First-principles data

Within DFT (PBEsol), hexagonal MgAgZn in P$\bar{6}$m2 is found to have a frequency of the lowest Γ-point optical mode (negative values denote imaginary frequencies) of 50.52 1/cm. hexagonal ZnTe in P6$_{4}$22 (+1.2% (11$\bar{2}$0) biaxial strain) was studied in DFT (PBEsol), where its frequency of the lowest Γ-point optical mode (negative values denote imaginary frequencies) equals 49.43 1/cm. monoclinic In$_{3}$AlSbAs$_{3}$ in Cm was studied in hybrid DFT (HSE06), where its frequency of the lowest Γ-point optical mode (negative values denote imaginary frequencies) equals 41.78 1/cm. orthorhombic LuScTe$_{2}$BrCl in Pmm2 was studied in SevenNet-l3i5+D3(BJ) (machine-learned potential), where its frequency of the lowest Γ-point optical mode (negative values denote imaginary frequencies) equals 37.84 1/cm.